DFT results

single cobalt adatom at the B-type step edge, with its triangular microfacet, on aluminum (111) by r2SCAN+rVV10 (remark: the adatom is metastable, as it's lower once it enters or rearranges the surface) -> distance to the nearest Al atom at the step's foot 2.20 Å, Hirshfeld local magnetic moment magnitude at the bottom of the step 0.00 μ_B